DFT results

r2SCAN with semicore states gives an O atom (bonded to 1 In and 2 Zn at 1.84 to 2.07 Å) in low-density amorphous InGaZnO4 (4.75 g/cm³) (defect-free, melt-quenched sample 3) (remark: such values missed their lab check; a learned potential made the glass) a ¹⁷O quadrupolar coupling constant C_Q of 4.70 MHz.
PBE0-D3(BJ)//ωB97X-D3(BJ) gives the dissociative attachment of a free electron to MnH(CO)2 (gas phase, products Mn(CO)2⁻ and H) (remark: not checked against measurements; a ground state's spin is unsure) a thermodynamic threshold energy at 0 K of 1.56 eV.
transition-state theory on HSE06-D3(BJ)//r2SCAN+rVV10 gives the reaction SbH3(g) → SbH2* + H* (dissociative adsorption; SbH2 goes to the Ge atom and H to the Si atom) at the two atoms of one dimer (bare Si and bare Ge) on otherwise H-terminated Si(001)-(2×1) (2.36 nm² slab cell) (remark: r2SCAN+rVV10 missed its lab check on barriers) a log10 of the reaction rate per free site in s⁻¹ from the gas at 1 Torr and 800 °C of 4.4, a log10 of the reaction rate per free site in s⁻¹ from the gas at 1 Torr and 1000 °C of 4.1, a base-10 logarithm of the rate constant (s⁻¹) at 400 °C, with the adsorbed state as the initial state of 8.8, a base-10 logarithm of the rate constant (s⁻¹) at 600 °C, with the adsorbed state as the initial state of 9.5, a base-10 logarithm of the rate constant (s⁻¹) at 800 °C, with the adsorbed state as the initial state of 10.0 and a base-10 logarithm of the rate constant (s⁻¹) at 1000 °C, with the adsorbed state as the initial state of 10.3.
transition-state theory on HSE06-D3(BJ)//r2SCAN+rVV10 predicts that the reaction RuCpEt(CO)2 → Ru(C5H5)(CO)2* + Et* (RuCpEt(CO)2 = dicarbonyl(cyclopentadienyl)(ethyl)ruthenium) on OH-covered Cu2O(100) (5.6 bridging OH per nm²), a model for native Cu oxide (supercell area 1.43 nm², p_gas = 10 Pa) (remark: r2SCAN+rVV10 missed its lab check on sticking probabilities; the path runs on past a lower product; the product can fall back, so it assumes a further step that takes 1 s; the saddle covers only part of the step; with estimated vibrations) has a base-10 logarithm of the per-site net rate in s⁻¹ at 150 °C, assuming no competing reactions of -24.0, a base-10 logarithm of the per-site net rate in s⁻¹ at 250 °C, assuming no competing reactions of -22.3, a base-10 logarithm of the per-site net rate in s⁻¹ at 350 °C, assuming no competing reactions of -21.1 and a base-10 logarithm of the per-site net rate in s⁻¹ at 450 °C, assuming no competing reactions of -20.2.